According to DFT (r2SCAN), AlRh5Mg2B2 [P4/mbm] has a shear modulus μ of 103 GPa and an elastic modulus (E) of 264 GPa.
According to DFT (r2SCAN), barium diiodide [Fm-3m] has a ΔE (rutile) of 55 meV atom⁻¹.
At the r2SCAN+rVV10 level, Mo13P3N12 [P-62m] shows a mean atomic volume of 11.3 A^3/atom.
According to DFT (r2SCAN), Ru2Co15Lu2 [P63/mmc] has a shear modulus μ of 76 GPa and an elastic modulus (E) of 198 GPa.
According to r2SCAN+rVV10, LaSrLiAs2 [P63mc] has a total magnetic moment per atom of 0.00 μB per atom.
According to DFT (r2SCAN), tetragonal double perovskite barium yttrium tantalate has a ρ_calc of 7.05 g cm⁻³, a decomposition energy (negative if stable) of -85 meV atom⁻¹ and a crystal binding energy relative to isolated atoms of 6.80 eV per atom.
At the HSE06+D3 level, CuTl3TeSe [I213] shows a calculated band-gap energy of 0.20 eV.
At the r2SCAN+rVV10 level, TaFe3Se5 [C2/m] shows an enthalpy of formation of -0.46 eV per atom.
At the DFT (r2SCAN) level, CoTiB4 [Cmmm] shows a bulk modulus K of 264 GPa.
At the DFT-PBEsol level, AuCu4Pd5Ni2 [P4/mmm] shows a maximum atomic magnetic moment μ_max of 0.80 μ_B, a saturation magnetization of 0.00 T, an abs((N_↑ − N_↓)/(N_↑ + N_↓)) at EF of 0.00 % and an energy gain of the FM state over the most stable alternative spin configuration of -6 meV per magnetic atom.
According to DFT (r2SCAN), Sn13Fe2 [P-1] has a ρ_calc of 6.86 g cm⁻³, a decomposition energy (negative if stable) of 204 meV atom⁻¹, a crystal binding energy relative to isolated atoms of 3.24 eV per atom and an electronic DOS g(EF) of 0.44 per eV per atom.
At the DFT (r2SCAN) level, Mo3Al2C [P4132] shows a shear modulus μ of 91 GPa and an elastic modulus (E) of 240 GPa.
At the DFT (r2SCAN) level, γ′-trinickel aluminide shows a bulk modulus K of 203 GPa. Measurements on it find a bulk modulus of 174.3 GPa (γ').
According to DFT (r2SCAN), GaIr2Fe6Ge3 [I-4m2] has a maximum atomic magnetic moment μ_max of 2.88 μ_B, a saturation magnetization of 0.00 T, an abs((N_↑ − N_↓)/(N_↑ + N_↓)) at EF of 0.00 % and an energy gain of the FM state over the most stable alternative spin configuration of -9.3 meV per magnetic atom.
According to DFT (r2SCAN), the (11-20) facet of Bi2ZrY2Se [P63/mmc] has a surface formation energy of 0.85 J/m2.
At the DFT (r2SCAN) level, HfAg2O3 [R3c] shows a total magnetic moment per atom of 0.00 μB per atom.
According to r2SCAN+U, WCu3O5 [Pm] has an enthalpy of formation of -1.30 eV per atom.
At the DFT (r2SCAN) level, TiYN2 [P4/n] shows an enthalpy of formation of -1.78 eV per atom.
According to r2SCAN+U, V5InO12 [C2/c] has a maximum atomic magnetic moment μ_max of 1.47 μ_B, a saturation magnetization of 0.00 T and an energy gain of the FM state over the most stable alternative spin configuration of -3 meV per magnetic atom.
According to hybrid DFT (HSE06), OsCrO4 [P21212] has a calculated minimum direct energy gap of 1.90 eV.
According to DFT (r2SCAN), Nb2CrAl2Li5O10 [R-3m] has an enthalpy of formation of -2.71 eV per atom.
According to r2SCAN+rVV10, Lu2SnO4 [P-1] has a mean atomic volume of 15.3 A^3/atom.
According to DFT (r2SCAN), Sn2La4O [I4/mmm] has a ρ_calc of 6.39 g cm⁻³, a decomposition energy (negative if stable) of 34 meV atom⁻¹, a crystal binding energy relative to isolated atoms of 5.06 eV per atom and an electronic DOS g(EF) of 0.47 per eV per atom.
According to DFT (r2SCAN), Th3Ga2S2 [R-3m] has a mean atomic volume of 23.1 A^3/atom.
According to r2SCAN+rVV10, GaC3N5 [P21/c] has a total magnetic moment per atom of 0.00 μB per atom.
At the r2SCAN+rVV10 level, ordered VTe0.5Se1.5 [Pm] (remark: the magnetic order is undecided) shows a total magnetic moment per atom of 0.42 μB per atom.
According to DFT (r2SCAN), the (01-12) surface of corundum-type In2O3 [R-3c] has a surface formation energy of 1.32 J/m2.
According to DFT (r2SCAN), Al3Zr5C2 [P21/m] has a calculated band-gap energy of 0.00 eV.
At the r2SCANh level, MgLa2SiO6 [R-3] shows a calculated band-gap energy of 5.30 eV.
According to DFT (r2SCAN), the (111) surface of Ca2B6O11 [P4bm] has a surface formation energy of 0.73 J/m2.
At the DFT (r2SCAN) level, TaAuO4 [P21/c] shows an enthalpy of formation of -1.77 eV per atom.
At the DFT (r2SCAN) level, TaPt2 [I4/mmm] shows a ρ_calc of 19.57 g cm⁻³, a crystal binding energy relative to isolated atoms of 7.25 eV per atom and an electronic DOS g(EF) of 0.379 per eV per atom.